When the reaction O-H* + O-POCl2* → (O)2POCl* + HCl (later ligand exchange; following O-H* + POCl3 → O-POCl2* + HCl; the grafted P is bonded to one O of the surface) on amorphous SiO2 surface bearing 4.1 OH groups per nm² (1.45 nm² cell) is calculated with ωB97M-V//r2SCAN+rVV10 (remark: not checked against measurements; one patch of a glass that a learned potential made), the reaction energy including product desorption is 0.23 eV, the reaction energy to the separated products at the best site found is 0.13 eV, the reaction energy with products still adsorbed is -0.02 eV and the ΔE_des of the gaseous product is 0.24 eV.